Calculations on Al(N(CH3)2)2(acac) adsorbed on Al-terminated θ-CuAl2(001) (acac: acetylacetonate) with rev-vdW-DF2 (remark: this method missed its lab check) yield an adsorption energy (negative if bound) of -2.72 eV and a formation energy (against Al(s), CH4(g), H2O(g), NH3(g) and H2(g)) of 4.08 eV.